DFT results

Calculations on Zr3SiO8 (Amm2) with DFT (PBEsol) yield a heat of formation of -3.17 eV/atom.